Simulation summary

Q: What does r2SCAN meta-GGA give for neutral S_i in CdHg4SSe4 (space group Imm2) (30-atom cell, from the pure elements)?
A: The E_form is 1.14 eV.

Task: estimate the optPBE-vdW result for a neutral Ag-on-Hf antisite (next to 9 Ag and 1 Pd) in Hf2PdAg3 (space group P4mm) (24-atom cell, from the pure elements).
Answer: E_form 0.50 eV

Task: estimate the r²SCAN+D3(BJ) result for neutral v_V (next to 2 S and 4 Se) in MoVS3Se (space group Pmm2) (24-atom cell, from the pure elements).
Answer: E_form 5.25 eV

Task: estimate the GGA-PBEsol result for neutral Al_In (site 4 of 5) in In5AlAs6 (space group Pm) (24-atom cell, from the pure elements).
Answer: E_form -0.41 eV

Q: What does r²SCAN+rVV10 give for neutral V_Mg in MgZn2Te3 (space group Cmc21) (24-atom cell, from the pure elements) (remark: doubtful: it includes the strain energy of another functional's geometry)?
A: The E_form is 3.88 eV.

Task: estimate the r2SCAN meta-GGA result for a neutral Sb-on-P antisite (site 1 of 3) in GaAlPSb (space group P3m1) (48-atom cell, from the pure elements).
Answer: E_form 0.55 eV

Task: estimate the r2SCAN meta-GGA result for a neutral Se interstitial in orthorhombic Ga2Se3 (space group Imm2) (45-atom cell, Se-rich).
Answer: E_form 1.62 eV

Q: What does DFT-LDA give for neutral V_F in CsAgZrF6 (space group P312) (54-atom cell, from the pure elements) (remark: doubtful: it includes the strain energy of another functional's geometry)?
A: The E_form is 5.97 eV.